ordered Hf<sub>0.5</sub>Zr<sub>0.5</sub>S<sub>0.5</sub>Se<sub>1.5</sub>, sheet / vdW-DF-C09 (remark: doubtful) / ionization potential: 6.0 eV
orthorhombic Sr<sub>2</sub>MgSb<sub>2</sub> (space group Cmc2<sub>1</sub>), (100) surface plane, slab thickness = 7.1 Å / DFT-r2SCAN / electron affinity: 3.2 eV
hexagonal Mg<sub>2</sub>Rh (space group P-62m), (10-10) surface plane, slab thickness = 6.5 Å / DFT-r2SCAN / work function: 4.0 eV
tetragonal V<sub>4</sub>W<sub>3</sub>Cr (space group P4/mmm), (110) surface plane, slab thickness = 4.3 Å / DFT-r2SCAN / surface energy: 3.2 J/m²
trigonal LaYSn<sub>2</sub>Sb<sub>2</sub>O<sub>12</sub> (space group P31m) / DFT-PBEsol / energy of formation: -2.2 eV per atom
tetragonal barium chromate (space group I4<sub>1</sub>/amd), (100) surface plane, slab thickness = 11.7 Å / DFT-PBEsol / surface energy: 0.2 J/m²
tetragonal La<sub>2</sub>SnO (space group P4/nmm), (001) surface plane, slab thickness = 9.2 Å / DFT-PBEsol / work function: 3.2 eV
tetragonal ordered InP<sub>0.25</sub>As<sub>0.5</sub>Sb<sub>0.25</sub> (space group I-42m), (100) surface plane, slab thickness = 6.1 Å / MS-B86bl / work function: 4.9 eV
fergusonite LaNbO4 (space group C2/c), Cd substituting for La, 1 in 4 / DFT-r2SCAN / net spin moment of the cell: 1 μB / largest spin moment on one atom: 0.122 μB
Ca2Ir2InSn3 (space group Cm), neutral Sn interstitial, 32-atom cell, from the pure elements / DFT-r2SCAN / defect formation energy: 2.9 eV
Fe4RhPt (space group F-43m), neutral O interstitial, 24-atom cell, from the pure elements / SOGGA11 (remark: doubtful: it includes the strain energy of another functional's geometry) / defect formation energy: 1.3 eV
Ti<sub>5</sub>O<sub>2</sub>, (001) film, approx. thickness 8 Å, V instead of the outermost Ti / DFT-PBEsol / calculated band gap: 0.0 eV
orthorhombic Mg<sub>5</sub>PdZn<sub>2</sub> (space group Fmmm), substitutional Ni impurity at the Pd site, site fraction 1/4 / DFT-PBEsol / substitution energy: 1.5 eV
HfTa3Mn8 (space group P3m1) / MACE-MPA-0 (machine-learned potential) / elastic constant C44: 53.10 GPa / Poisson's ratio (Hill average): 0.372
YInO3 (space group Pnma), (100) surface, 8.7 Å film / DFT-HSE06 / calculated smallest direct gap: 3.283 eV
tetragonal lead iron tantalate (space group I4/m), (100) surface plane, slab thickness = 5.6 Å / DFT-r2SCAN (remark: not the ground state) / ionization potential: 4.4 eV